With r2SCAN, we obtain for monoclinic Ba2SiS5 (Cm, no. 8) a calculated energy gap of 1.90 eV. Calculations on a sheet of WMoTeS2Se with PBE0@PBE yield a calculated energy gap of 2.47 eV. Calculations on trigonal La9In3C2 (P-3m1, no. 164) with vdW-DF2 yield a DOS within ~0.4 eV of EF of 0.917 states/eV per atom. Calculations on a (001) surface slab of nickel monosilicide (NiSi) (with a thickness of about 8 Å) with HSE06 yield a calculated energy gap of 0.00 eV. Calculations on a tetragonal SrMg2Ag4(100) slab (I4/mmm, no. 139) (film thickness 7.2 Å) with r2SCAN yield an E_vac − EF of 3.89 eV. With PET-OMat-S (machine-learned potential), we obtain for a Pb substitutional on Al (Pb_Al) (4-fold site) in orthorhombic Sr2Pt4Al3Si (C222, no. 21) (1 out of 9) a substitution energy E_sub of 1.72 eV. With r2SCAN, we obtain for Mn substituting for Zn in ZnSiO3 (Ibam) (1 in 8) a M_tot per cell of 5 μB and a maximum site-projected spin moment of 4.199 μB. With TM, we obtain for orthorhombic FeOsIn6 (Pmn21, no. 31) (remark: doubtful: it includes the strain energy of another functional's geometry) a mixing energy relative to OsIn3 and FeIn3 in the P42/mnm structure of 2.217 meV per atom. With LDA, we obtain for a 2D slab of rhombohedral SnZrO3 (R-3, no. 148) (number of layers: 1) (remark: doubtful) a CBM effective mass of 1.58 m₀. Calculations on a cubic TiRuRhIn(110) slab (F-43m, no. 216) (film thickness 4.4 Å) with r2SCAN yield a mean nearest-neighbour distance of 2.451 Å, a film thickness measured between the outermost atomic centers of 3.019 Å and a shortest interatomic distance of 2.302 Å. Calculations on Cs4KH5 (R-3m) with PET-OMat-S (machine-learned potential) yield a GH of 7.08 GPa, a Young's modulus (Voigt–Reuss–Hill average) of 17.14 GPa, an elastic modulus C11 of 18.93 GPa, an elastic modulus C12 of 5.49 GPa, an elastic modulus C13 of 5.46 GPa and an elastic modulus C33 of 17.96 GPa. With PBEsol, we obtain for a neutral missing Te atom (v_Te) (site 1 of 4) in trigonal MgCd2SeTe2 (P3m1, no. 156) (calculated in a cell of 36 atoms) a calculated width of the largest electronic gap close to EF of 0.460 eV and a calculated HOMO-LUMO energy gap ΔEHL of 0.460 eV. With r2SCAN+D3(BJ), we obtain for orthorhombic Ba2Pt3 (Cmce, no. 64) a DOS within ~0.2 eV of EF of 0.288 states/eV per atom. With r2SCAN, we obtain for tetragonal Rb4Mg4BiAs3 (I4mm, no. 107) a CBM effective mass of 0.14 m₀. Calculations on a 2D slab of monoclinic Zr2TiS6 (C2/m, no. 12) (number of layers: 1) with HSE06+D3 yield a calculated minimum direct energy gap of 1.591 eV. Calculations on the (110) surface of Hf2FePtSb2 (I-42d) (8.8 Å film) with vdW-DF-cx yield a calculated energy gap of 0.00 eV.